{"compound": "TiRuO4", "space_group": "Cmmm", "system": "(010) surface, 6.7 Å film", "method": "r2SCAN meta-GGA", "N(E) within ~0.2 eV of EF [states/eV per atom]": 0.062, "spin polarization around the Fermi energy [%]": -93.42, "highest spin magnetic moment among all atomic sites [μ_B]": 1.004}
{"compound": "3R-CaSi2", "space_group": "R-3m", "system": "(11-20) surface, 7.6 Å film", "method": "WC", "N(E) within ~0.2 eV of EF [states/eV per atom]": 0.597}
{"compound": "GeCo", "space_group": "Pm-3m", "method": "DFT-LDA", "N(E) within ~0.2 eV of EF [states/eV per atom]": 0.888, "⟨vF⟩ [10⁵ m/s]": 2.954, "spin polarization around the Fermi energy [%]": -45.70, "highest spin magnetic moment among all atomic sites [μ_B]": 0.625}
{"compound": "Zr2N", "space_group": "P42/mnm", "method": "DFT (PBEsol)", "N(E) within ~0.2 eV of EF [states/eV per atom]": 0.515}
{"compound": "TaZrC2", "space_group": "R-3m", "system": "(10-10) surface, t_film = 5.6 Å", "method": "DFT-LDA", "N(E) within ~0.2 eV of EF [states/eV per atom]": 0.560}
{"compound": "L10 NiCu", "space_group": "P4/mmm", "system": "(110) surface, 14.0 Å film", "method": "DFT (PBEsol)", "N(E) within ~0.2 eV of EF [states/eV per atom]": 1.578}
{"compound": "Sn4Cu3Au", "space_group": "P-3m1", "method": "DFT (PBE)", "N(E) within ~0.2 eV of EF [states/eV per atom]": 0.320}
{"compound": "RuWO4", "space_group": "Cmmm", "method": "DFT (PBE)", "N(E) within ~0.2 eV of EF [states/eV per atom]": 0.437}
{"compound": "Pt", "space_group": "Fm-3m", "system": "(111) surface, 9.2 Å film", "method": "DFT (PBE)", "N(E) within ~0.2 eV of EF [states/eV per atom]": 1.927}
{"compound": "TiHfGe2Si2", "space_group": "C2", "system": "(100) surface, t_film = 8.8 Å", "method": "RPBE", "N(E) within ~0.2 eV of EF [states/eV per atom]": 0.484}
{"compound": "AlAu2Mg", "space_group": "P63/mmc", "system": "(10-10) surface, t_film = 11.5 Å", "method": "DFT (PBE)", "N(E) within ~0.2 eV of EF [states/eV per atom]": 0.347}
{"compound": "Pd3Pt2", "system": "slab model of the (100) surface, ~8 Å slab cut parallel to {211} of the cubic parent structure, with Ru occupying the outermost Pd sites", "method": "WC", "N(E) within ~0.2 eV of EF [states/eV per atom]": 1.583, "spin polarization around the Fermi energy [%]": -9.36, "highest spin magnetic moment among all atomic sites [μ_B]": 1.050}
{"compound": "Ni3Pd2", "space_group": "C2/m", "system": "(100) surface, t_film = 11.2 Å", "method": "r2SCAN meta-GGA", "N(E) within ~0.2 eV of EF [states/eV per atom]": 0.901, "spin polarization around the Fermi energy [%]": -69.22, "highest spin magnetic moment among all atomic sites [μ_B]": 1.001}
{"compound": "C40 TaSi2", "space_group": "P6222", "system": "(0001) surface, 8.8 Å film", "method": "DFT (PBE)", "N(E) within ~0.2 eV of EF [states/eV per atom]": 0.760}
{"compound": "RuCo", "space_group": "R-3m", "method": "r2SCAN meta-GGA", "N(E) within ~0.2 eV of EF [states/eV per atom]": 1.253, "⟨vF⟩ [10⁵ m/s]": 4.098, "spin polarization around the Fermi energy [%]": -10.08, "highest spin magnetic moment among all atomic sites [μ_B]": 1.846}
{"compound": "delta-titanium nitride", "system": "(001) surface, t_film = 4.2 Å", "method": "DFT (PBEsol)", "N(E) within ~0.2 eV of EF [states/eV per atom]": 0.542}
{"compound": "hafnium monosilicide", "space_group": "P63/mmc", "system": "(11-20) surface, t_film = 7.5 Å", "method": "DFT (PBE)", "remark": "doubtful", "N(E) within ~0.2 eV of EF [states/eV per atom]": 0.416}
{"compound": "niggliite (SnPt)", "system": "(10-10) surface, t_film = 10.7 Å", "method": "DFT (PBEsol)", "N(E) within ~0.2 eV of EF [states/eV per atom]": 0.423}
{"compound": "InAgYNa", "space_group": "P4mm", "method": "DFT (PBE)", "N(E) within ~0.2 eV of EF [states/eV per atom]": 0.648}
{"compound": "Ag2CuSn", "space_group": "Pmn21", "method": "DFT (PBE)", "N(E) within ~0.2 eV of EF [states/eV per atom]": 0.265}
{"compound": "ordered Sn0.5Ge0.5", "space_group": "R-3m", "method": "rVV10", "remark": "doubtful", "N(E) within ~0.2 eV of EF [states/eV per atom]": 0.055}
{"compound": "ordered WGe0.5Si0.5", "space_group": "P-6m2", "system": "(11-20) surface, t_film = 7.8 Å", "method": "r2SCAN meta-GGA", "N(E) within ~0.2 eV of EF [states/eV per atom]": 0.639}
{"compound": "NiLaBN", "space_group": "P4/nmm", "system": "(100) surface, t_film = 3.8 Å", "method": "DFT (PBE)", "N(E) within ~0.2 eV of EF [states/eV per atom]": 0.620}
{"compound": "Ca", "system": "(110) film, about 14 Å thick", "method": "DFT (PBEsol)", "N(E) within ~0.2 eV of EF [states/eV per atom]": 1.389}